Simulation summary

- amorphous SiO2 with 4.1 OH per nm², band of the antisymmetric deformation of CH3 bonded to N (4 modes per cell) at the reacting site after the step O-H* + SiMe3(NMe2) → O-SiMe2(NMe2)* + CH4, 1.5 nm² cell: r²SCAN+rVV10 (remark: such values missed their lab check in r2SCAN+rVV10; one small patch, and a learned potential made the glass; noisy force constants; the product may have lower forms) harmonic vibrational frequency of the band's lowest mode 1473 1/cm, position of the band's highest-lying mode in the harmonic approximation 1511 1/cm, harmonic IR band position for out-of-plane polarization 1485 1/cm, harmonic wavenumber for an electric field parallel to the surface 1494 1/cm
- (2×1)-reconstructed Si(100) surface with each dimer capped by one OH and one H and all OH on the same side of the row, band of the twist of CH2 bonded to C and N (the higher in wavenumber of 2 such; 2 modes per cell) at the reacting site after the step O-H* + Hf(NEtMe)4 → O-Hf(NEtMe)3* + HNEtMe, 1.2 nm² surface cell: r²SCAN+rVV10 (remark: the product may have lower forms) harmonic vibrational frequency of the band's lowest mode 1335 1/cm, position of the band's highest-lying mode in the harmonic approximation 1344 1/cm, harmonic IR band position for out-of-plane polarization 1335 1/cm, harmonic wavenumber for an electric field parallel to the surface 1343 1/cm